DFT results

crystal, system, theory, remark, transition level above valence band of amorphous InGa3Zn2O8 (+3/+2) [eV]
interstitial B near the a-Al2O3/a-InGa3Zn2O8 interface, "1.4 Å into the amorphous InGa3Zn2O8 from interface 2, bonded to 4 O at charge +3, bonded to 1 Ga + 2 O at charge +1", DFT-r2SCAN, one site in one model; one charge is only metastable; includes a wider rearrangement of the stack; not converged with the cell's size; an unsure charge correction; its depth differs with its charge; the same calculation in HSE06 missed its lab check, 4.35